First-principles data

formula & symmetry & case & method & result \\
\hline
Sr$_3$In$_2$P$_4$ & Pnnm, #58 & neutral V$_{P}$ center, site 4g at 0.24 0.57 0, P-rich & r2SCAN+rVV10 & ΔE$_f$ without atomic relaxation 2.60 eV; change in total magnetic moment 1 μB \\
KHo(CO3)2 & C2/c & neutral K vacancy, K-rich & r²SCAN & ΔE$_f$ without atomic relaxation 5.68 eV \\
LaAgTiO$_4$ & P4/nmm, #129 & neutral V$_{O}$ center, site 2c at 0.25 0.25 0.9, O-rich & r²SCAN & ΔE$_f$ without atomic relaxation 4.28 eV; change in total magnetic moment 0.0 μB \\
Sc$_9$Mg$_3$O$_2$ & P-3m1, #164 & neutral V$_{Mg}$ center, site 2d at 1/3 2/3 0.66, Mg-rich & r²SCAN & ΔE$_f$ without atomic relaxation 2.73 eV \\
Zr$_3$Cu$_4$Si$_4$ & Immm, #71 & neutral V$_{Zr}$ center, site 4j at 0.5 0 0.37, Zr-rich & r²SCAN & ΔE$_f$ without atomic relaxation 2.91 eV; change in total magnetic moment 0.0 μB \\
gallium vanadate & C2/m, #12 & neutral Vac$_{V}$ center, V-rich & r²SCAN & ΔE$_f$ without atomic relaxation 16.99 eV; change in total magnetic moment 1 μB \\
B1 zirconium monocarbide & - & neutral V$_{C}$ center, C-rich & r²SCAN & ΔE$_f$ without atomic relaxation 1.88 eV; change in total magnetic moment 0.0 μB \\
Pd2Zn & Pnma & neutral Zn vacancy, Zn-rich & r²SCAN & ΔE$_f$ without atomic relaxation 2.48 eV; change in total magnetic moment 0.0 μB \\
Y$_2$OS$_2$ & P2$_1$/c, #14 & neutral V$_{O}$ center, O-rich & r²SCAN & ΔE$_f$ without atomic relaxation 6.93 eV; change in total magnetic moment 0.0 μB \\
BiRhO$_3$ & Pnma, #62 & neutral V$_{Rh}$ center, Rh-rich & r²SCAN & ΔE$_f$ without atomic relaxation 3.42 eV \\
Ba$_3$B$_6$O$_{11}$F$_2$ & P2$_1$, #4 & neutral V$_{F}$ center, site 2a at 0.37 0.93 0.39, F-rich & r²SCAN & ΔE$_f$ without atomic relaxation 6.63 eV; change in total magnetic moment 1 μB \\
tetragonal pentatantalum trisilicide & - & neutral V$_{Ta}$ center, site 4c at 0 0 0, Ta-rich & r²SCAN & ΔE$_f$ without atomic relaxation 3.23 eV; change in total magnetic moment 0.0 μB \\